Cd2Zn5S5Se2 in R3m, no. 160, neutral zinc-site vacancy (VZn) (site 1 of 5), 42 atoms per supercell | r2SCAN (remark: doubtful: the moment doesn't fit the electron count, so bands are partly filled on this k-mesh) | calculated widest band gap in the vicinity of the Fermi level 1.670 eV | calculated electronic gap between occupied and empty levels 0.000 eV
CdZn6S7 in R3m, no. 160, neutral zinc-site vacancy (VZn) (site 2 of 6), 42 atoms per supercell | r2SCAN | average outward relaxation of the first-neighbor shell around the defect -0.018 angstrom | max. displacement of host atoms 0.092 angstrom
TaNbW6 in P4/mmm, no. 123, neutral tantalum-site vacancy (VTa), 32 atoms per supercell | PBEsol | D(E) averaged from about 0.4 eV below to about 0.4 eV above EF 0.551 states/eV per atom
YNiCuZn in R3m, (11-20) surface, 6.2 Å film | LDA (remark: doubtful: it includes the strain energy of another functional's geometry) | E_surf 1.63 J/m²
BaSn2Ge2 in I4/mmm, no. 139 | r2SCAN | D(E) averaged from about 0.4 eV below to about 0.4 eV above EF 0.356 states/eV per atom
CoPtNi3Al3 in Pm, no. 6, neutral aluminum-on-nickel antisite defect (AlNi) (site 2 of 3), 24-atom supercell, referenced to the pure elements | r2SCAN | E_form 0.12 eV
InGa2P2Sb in Imm2, no. 44 | SevenNet-0 (machine-learned potential) | K0 52 GPa
SrAu3Sn2 in C2/m, no. 12, (001) facet, t_film = 13.2 Å | PBEsol | work function 3.57 eV